Computed values

compound & space group & functional & highest principal long-wave refractive index & energy of the single oscillator that stands for its dispersion [eV] \\
\hline
SnB2O5 & P21/c & r2SCAN with the gap of HSE06, with independent particles & 1.90 & 10.3 \\
hafnon (HfSiO4) & - & r2SCAN with the gap of HSE06, with independent particles & 1.90 & 12.2 \\
geikielite (TiMgO3) & - & r2SCAN with the gap of HSE06, with independent particles & 2.10 & 8.4 \\
Li2C2 & Immm & r2SCAN+rVV10 with the gap of HSE06, with independent particles & 2.04 & 7.4 \\
bixbyite Al2O3 & Ia-3 & r2SCAN with the gap of HSE06, with independent particles & 1.70 & 14.5 \\
MgYLaSiO6 & P2_1 & r2SCAN with the gap of HSE06, with independent particles & 1.95 & 11.5 \\
WS2 & R3m & r2SCAN with the gap of HSE06, with independent particles & 3.59 & 4.4 \\
B22P3SeS3 & P-3m1 & r2SCAN with the gap of HSE06, with independent particles & 2.57 & 7.7 \\